DFT results

Compound; System; Method; Remark; Result
Si(111), with one H on each top Si atom; "C atom (in CHF2; bonded to H and 2 F, and to Si of the surface) of reacted CF2 (turned into CHF2 (with H from the slab, on Si)), coverage 0.87 per nm²"; HSE06 ΔSCF on r2SCAN+rVV10 geometries; "not checked against measurements; other products may be lower"; C 1s BE shift from C with 2 bonded F neighbors in CF2 vapor -5.39 eV
an isolated pair of neutral Co and Cs atoms; lowest electronic state found, relative to the separate atoms; scalar-relativistic MP2; not checked against measurements; "interaction energy at a separation of 0.45 Å 3042.0 eV; interaction energy at a separation of 0.5 Å 2168.3 eV; interaction energy at a separation of 0.6 Å 1175.1 eV; interaction energy at a separation of 0.7 Å 690.1 eV; interaction energy at a separation of 0.8 Å 416.9 eV; interaction energy at a separation of 0.9 Å 249.9 eV"